## free-standing (101) slab of tetragonal (P42/nmc) Hf0.5Zr0.5O2 with 5 cation layers, indexed on a 3.6 × 3.6 × 5.2 Å cell, Hf and Zr in alternate planes, at +3% biaxial strain, bare
r²SCAN+rVV10 results
remark: the same calculation in HSE06 missed its lab check; it may have no barrier to the lower form; only metastable; the k-mesh can miss a band edge
ionisation energy from the bulk band edge (polarisation's positive face): 7.36 eV
E_vac − E_VBM(bulk) at the negative polar surface: 7.48 eV

## isolated slab with 4 metal-atom layers built from bulk ferroelectric Pca21 ZrO2 in the (001) orientation, polar axis c, with 1 × (OH⁻ added on the positive face and H⁺ added on the negative face) per 27 Å² cell
HSE06 on r²SCAN+rVV10 geometries results
remark: this method missed its lab check; sensitive to the arrangement of H; the k-mesh can miss a band edge
ionisation energy from the bulk band edge (polarisation's positive face): 7.61 eV
E_vac − E_VBM(bulk) at the negative polar surface: 7.67 eV

## free-standing (110) slab of tetragonal (P42/nmc) HfO2 with 6 cation layers, indexed on a 3.6 × 3.6 × 5.2 Å cell, with 2 H2O taken up on each face per 26 Å² cell
one-shot HSE06 on r²SCAN+rVV10 orbitals and geometries results
remark: this method missed its lab check; it may have no barrier to the lower form; sensitive to the arrangement of H; only metastable; the k-mesh can miss a band edge
IP (bulk VBM, average of both sides): 6.66 eV